Formula	System	Functional	Remark	Energy released per atom when isolated adatoms aggregate into the cluster (positive if exothermic) [eV]	Energy to remove one atom from the cluster as an isolated adatom [eV]
adsorbed Al cluster of size n = 4 on Si(111) whose top Si atoms each carry one H	lowest form found, unreacted with the surface	r2SCAN+rVV10	this method missed its lab check; the intact adatom is only metastable; rests on an intact structure that is metastable against reacting with the surface; the flat form may be barely stable, or a saddle; the flat form isn't level	1.09	2.13